Calculated properties

| compound | system | theory | remark | result |
|---|---|---|---|---|
| H-terminated Si(001)-(2×1) slab with both in-plane lattice constants changed by −3.0% | neutral Sb atom on Si's site, periodic cell with a 2.22 nm² cross section | r²SCAN+rVV10 | a state is metallic, and so sensitive to the k-mesh | change in the cell's outward dipole (with Sb in the top atomic layer, from the slab with Sb in the ninth atomic layer) 0.72 e Å; change in the cell's outward dipole (with Sb in the second atomic layer, from the slab with Sb in the ninth atomic layer) 0.52 e Å; change in the cell's outward dipole (with Sb in the third atomic layer (between the dimer rows), from the slab with Sb in the ninth atomic layer) 0.46 e Å; change in the cell's outward dipole (with Sb in the third atomic layer (under a dimer row), from the slab with Sb in the ninth atomic layer) 0.46 e Å; change in the cell's outward dipole (with Sb in the fourth atomic layer (between the dimer rows), from the slab with Sb in the ninth atomic layer) 0.43 e Å; change in the cell's outward dipole (with Sb in the fourth atomic layer (under a dimer row), from the slab with Sb in the ninth atomic layer) 0.43 e Å |
| hydrogen-passivated Si(100)-2×1 surface with one hydrogen atom on each dimer atom | etch step (*Si)SiBr3 → *SiBr + SiBr2(g) (SiBr2 leaving; once the site has reacted with 2 HBr), periodic slab with a lateral area of 1.18 nm² | r²SCAN+rVV10 | may include the relief of strain in an etched pit | change in the cell's outward dipole (after the step, with any gaseous product gone, from the surface before the step) 0.09 e Å |
| Si0.5Ge0.5(100)-2×1 with one F saturating the dangling bond of each dimer atom | etch step (*Ge)(*GeF)(*Si)SiF + HF(g) → (*GeF)(*Si)SiF2 + *GeH (HF breaking the Si-Ge back bond), initial coordination shell of Si: F at 1.59 Å, Si at 2.35 Å, two Ge at 2.39 and 2.47 Å, rupture of the 2.39 Å bond, supercell area 1.22 nm² | r²SCAN+rVV10 | one random arrangement of the alloy | change in the cell's outward dipole (at the transition state, from the surface before the step) 0.09 e Å; Hirshfeld charge of the reacting Ge atom (at the transition state) -0.06 e; Hirshfeld charge of the reacting Si atom (at the transition state) 0.27 e; Hirshfeld charge of the reacting F atom (at the transition state) -0.04 e; Hirshfeld charge of the reacting H atom (at the transition state) 0.11 e; change in the cell's outward dipole (with the products adsorbed, from the surface before the step) 0.00 e Å |
| α-cristobalite SiO2(101) slab terminated by 4.9 single Si–OH groups per nm² of surface | etch step (*O)2TiF2 + HF(g) + H2O(g) → (*O)TiF3 + *OH + H2O(g) (HF breaking the Ti-O back bond, with H2O as the proton's relay; once the site has reacted with 1 HF; Ti in place of the reacting Si atom; the site also has a dative bond to *OH), periodic slab with a lateral area of 1.63 nm² | r²SCAN+rVV10 | - | change in the cell's outward dipole (after the step, with any gaseous product gone, from the surface before the step) 0.29 e Å |
| Ge(111), with one H on each top Ge atom | etch step (*Ge)SiI3 + HF(g) + H2O(g) → *GeH + H2O(g) + SiI3F(g) (HF breaking the last Si-Ge back bond, with H2O as the proton's relay), 1.25 nm² cell | r²SCAN+rVV10 | the saddle covers only part of the step | change in the cell's outward dipole (at the transition state, from the surface before the step) 0.27 e Å; Hirshfeld charge of the reacting Ge atom (at the transition state) -0.07 e; Hirshfeld charge of the reacting Si atom (at the transition state) 0.26 e; Hirshfeld charge of the reacting F atom (at the transition state) -0.18 e; Hirshfeld charge of the reacting O atom (at the transition state) -0.08 e |
| a-Si3N4 with 4.3 NH2/nm² and 4.3 NH/nm² | etch step (*N)3Si(NH2) + HCl(g) → (*N)3SiCl + NH3(g) (HCl replacing NH2), Si center with Si-N distances of 1.72, 1.75, 1.77 and 1.77 Å before reaction, 1.72 Å bond cleaved, 1.16 nm² simulation cell | r²SCAN+rVV10 | one patch of a glass that a learned potential made; one site of one small amorphous model; the saddle covers only a later part of the step; the surface is metastable, as it has a lower form | change in the cell's outward dipole (at the transition state, from the surface before the step) -0.12 e Å; Hirshfeld charge of the reacting Si atom (at the transition state) 0.49 e; Hirshfeld charge of the reacting N atom (at the transition state) -0.22 e; Hirshfeld charge of the reacting Cl atom (at the transition state) -0.19 e; Hirshfeld charge of the reacting H atom (at the transition state) 0.10 e |
| 4H-SiC(000-1) with an adlayer of H | reaction SiH2Cl2(g) + H* → SiH2Cl* + HCl(g) (exchange with a surface group; the two bonds swap partners) at a surface C atom, periodic cell with a 0.98 nm² cross section | r²SCAN+rVV10 | - | change in the cell's outward dipole (at the transition state, from the surface before the step) -0.81 e Å; change in the cell's outward dipole (after the step, with any gaseous product gone, from the surface before the step) -0.35 e Å |
| AlN(0001) with 0.75 ML NH2 and 0.25 ML NH3 on the top-layer Al sites | etch step *Al + *NH2 + HF(g) + NH3(g) → *Al-F + NH3(g) + NH3(g) (HF turning NH2 into NH3, with NH3 as the proton's relay), periodic slab with a lateral area of 1.00 nm² | r²SCAN+rVV10 | the polar slab has an unscreened field | change in the cell's outward dipole (after the step, with any gaseous product gone, from the surface before the step) -0.20 e Å |
| clean InP(110) | reaction H2O(g) → OH* + H* (dissociative adsorption; OH goes to the In atom and H to the P atom) at two top atoms that surface each other across a trough (bare In and bare P), 1.47 nm² cell | r²SCAN+rVV10 | - | change in the cell's outward dipole (at the transition state, from the surface before the step) 0.15 e Å; change in the cell's outward dipole (with the products adsorbed, from the surface before the step) 0.09 e Å |